Calculated properties

1. ruthenium (Ru), (101̄0)-oriented surface, 9.3 Å thick: DFT (PBEsol) density of electronic states g(E) within roughly 0.2 eV on either side of the Fermi level 1.309 states/eV per atom
2. orthorhombic O₄SiSn (No. 20), (110)-oriented surface, 10.2 Å thick: PBE0@PBE electron affinity 5.11 eV
3. half-Heusler InLiSn, (110)-oriented surface, 4.7 Å thick: DFT (PBEsol) ⟨dNN⟩ 2.881 Å, slab thickness between the outermost nuclei 2.952 Å, minimum nearest-neighbour distance 2.858 Å
4. antifluorite potassium telluride, (111)-oriented surface, 4.8 Å thick: HSE06@PBE ionisation energy 3.91 eV
5. monoclinic GeRu₂Si (No. 4), (100)-oriented surface, 14.4 Å thick: DFT (PBE) work function 4.56 eV
6. orthorhombic Al₂Ga₂InSb₅ (No. 44), (100)-oriented surface, 8.9 Å thick: DFT (PBE) electron affinity 3.90 eV
7. trigonal GaInN₂ (No. 156), (112̄0)-oriented surface, 10.1 Å thick: AM05 electron affinity 4.55 eV
8. rhombohedral Al₃CdGaMgO₈ (No. 160): DFT (LDA) excess enthalpy over a mechanical mixture of F4̄3m CdMgGa₄O₈ and F4̄3m CdMgAl₄O₈ 3.442 meV/atom